Simulation summary

Q: What does HSE06+D3(BJ) give for monoclinic As4SOSe4 (space group Cm, No. 8)?
A: The volume is 21.4 Å³ per atom.

Task: estimate the HSE06+D3(BJ) result for trigonal CaNa2S2 (space group P-3m1, No. 164).
Answer: calculated band gap 4.13 eV